DFT results

crystal & case & functional & remark & BE(Co 2p3/2) relative to the Fermi edge with single-line experimental calibration [eV] \\
\hline
adsorbate-free Co (0001) facet & surface Co atom (bonded to 9 Co, and to C of the adsorbate; 0.1 Å above the adsorbate-free surface's top heavy atom; one of 3 alike) beside the adsorbed product of the step NMe2* → NMe* + CH3* (earlier: NMe2 is adsorbed alone), adsorbate coverage of 1.19 per nm² & PBEsol ΔSCF on r2SCAN+rVV10 geometries & its lab check passed, but had no case like this; its calibration, in a metal, may not carry over; the product may have lower forms; about the mean of a spin-split line & 778.21 \\